Formula, Symmetry, System, Theory, Result
La5P4As, -, "(001) surface slab, thickness ≈ 11 Å, indexed as {110} in the underlying cubic cell, Sc substituted for the outermost La", DFT-PBEsol, electronic DOS in a window of about ±0.2 eV centered on the Fermi energy 0.614 states/eV per atom
PdZrWSe6, "Cm, No. 8", "2D sheet, thickness of 2 layers", HSE06+D3(BJ), electronic DOS in a window of about ±0.2 eV centered on the Fermi energy 0.168 states/eV per atom
LaGeI, P-3m1, -, HISS, electronic DOS in a window of about ±0.4 eV centered on the Fermi energy 0.232 states/eV per atom
Al2B2P3Sb, "R3m, No. 160", -, DFT (LDA), theoretical bandgap 0.58 eV